First-principles data

When a substitutional niobium impurity at the aluminum site in CuAl2 (copper dialuminide) (I4/mcm) is calculated with r²SCAN, the local magnetic moment on Nb is 0 μ_B, the relaxation volume is 2.0 Å^3, the minimum Nb-Al distance is 2.63 Å and the minimum Nb-Cu distance is 2.80 Å. When a substitutional niobium impurity at the nickel site in Ni2Al3 (P-3m1) is calculated with r²SCAN, the local magnetic moment on Nb is 0 μ_B, the relaxation volume is 16.0 Å^3, the minimum Nb-Al distance is 2.54 Å and the minimum Nb-Ni distance is 2.66 Å.